Simulation summary

Compound & Case & Method & Remark & Initial-state Bader charge of Mo (no core hole) [e] & Bader charge of Mo with the core hole (hole charge included) [e] \\
\hline
bare Mo(110) & surface Mo atom (bonded to 2 H and 10 Mo; level with the adsorbate-free surface's top heavy atom) beside reacted SiH3 (split into SiH (on Mo) and 2 × H (on Mo)), coverage 0.89 per nm² & r2SCAN on r2SCAN+rVV10 geometries & other products may be lower & 0.25 & -0.19 \\